Calculated properties

At the DFT-PBE level, AgHgF₇ [Imma, No. 74] shows a volume of 19 Å³ per atom.